First-principles data

According to RPBE//rev-vdW-DF2, BH2I adsorbed on the Mo (321) facet (remark: the same calculation in rev-vdW-DF2 missed its lab check on binding energies) has a G_ads (harmonic), 10 Pa, 200 °C of -1.09 eV, a G_ads (harmonic), 10 Pa, 300 °C of -0.84 eV and a G_ads (harmonic), 10 Pa, 400 °C of -0.58 eV.
According to r2SCAN+rVV10//rev-vdW-DF2, Cl_ad on Ru(0001) (remark: the same calculation in rev-vdW-DF2 missed its lab check on binding energies) has a G_ads (harmonic), 10 Pa, 200 °C of -3.18 eV, a G_ads (harmonic), 10 Pa, 300 °C of -2.97 eV and a G_ads (harmonic), 10 Pa, 400 °C of -2.76 eV.
According to optB88-vdW//rev-vdW-DF2, NO adsorbed on Si-terminated hexagonal MoSi2(10-11) (remark: the same calculation in rev-vdW-DF2 missed its lab check on binding energies; some starts fell apart, so it may be short-lived) has a G_ads (harmonic), 10 Pa, 200 °C of -1.26 eV, a G_ads (harmonic), 10 Pa, 300 °C of -0.99 eV and a G_ads (harmonic), 10 Pa, 400 °C of -0.73 eV.